DFT results

Q: What does r2SCAN+rVV10 give for InTa2S4 (space group P3m1) (wavelength: 633, thickness: 10)?
A: The smallest principal value of ħω_p is 1.96 eV, the spectral reflectance at 633 nm is 45 %, the negative of the ratio of the real to the imaginary part of the permittivity at 633 nm is 0.05, the CIELAB L* is 65, the a* value is 7 and the yellowness (b*) is 11.

Task: estimate the r2SCAN+rVV10 result for Sc7Ru6Cl2 (space group I4/mmm) (wavelength: 633, thickness: 10).
Answer: smallest principal value of ħω_p 0.28 eV, spectral reflectance at 633 nm 37 %, negative of the ratio of the real to the imaginary part of the permittivity at 633 nm 0.00, CIELAB L* 67, a* value -1 and yellowness (b*) -2

Q: What does r2SCAN+rVV10 give for Na8PdBi7Sb2 (space group Pm) (wavelength: 633, thickness: 10)?
A: The smallest principal value of ħω_p is 0.75 eV, the Ep,mid/Ep,max of the three principal plasma energies is 0.89, the width of the transparency window above the lowest plasmon is 0.00 eV, the spectral reflectance at 633 nm is 66 %, the negative of the ratio of the real to the imaginary part of the permittivity at 633 nm is 2.25 and the CIELAB L* is 84.

Q: What does r2SCAN give for Na2Ga3N3 (space group P3m1)?
A: The smallest principal value of ħω_p is 0.04 eV, the solar absorptivity of a planar surface is 56 %, the negative of the ratio of the real to the imaginary part of the permittivity at 633 nm is 0.09, the spectral reflectance at 633 nm is 28 %, the visible light transmittance of a film 10 nm thick is 82 % and the polarised reflectance contrast ΔR at 633 nm is 30 points.

Task: estimate the PBEsol result for HgTaS2 (space group P63/mmc) (wavelength: 633, thickness: 200).
Answer: smallest principal value of ħω_p 3.09 eV, Ep,mid/Ep,max of the three principal plasma energies 1, spectral reflectance at 633 nm 24 %, negative of the ratio of the real to the imaginary part of the permittivity at 633 nm 0.00, CIELAB L* 59 and a* value 0.00

Q: What does r2SCAN+rVV10 give for CsPd4Bi5 (space group P-6m2) (wavelength: 633, thickness: 10)?
A: The smallest principal value of ħω_p is 1.36 eV, the Ep,mid/Ep,max of the three principal plasma energies is 1, the spectral reflectance at 633 nm is 72 %, the negative of the ratio of the real to the imaginary part of the permittivity at 633 nm is 0.93, the CIELAB L* is 85 and the a* value is 3.

Q: What does r2SCAN+rVV10 give for MgBeN (space group R-3m)?
A: The smallest principal value of ħω_p is 1.06 eV, the solar absorptivity of a planar surface is 48 %, the negative of the ratio of the real to the imaginary part of the permittivity at 633 nm is 0.81 and the spectral reflectance at 633 nm is 58 %.

Task: estimate the r2SCAN+rVV10 result for Ti3C2Cl2 (space group P-3m1).
Answer: smallest principal value of ħω_p 0.34 eV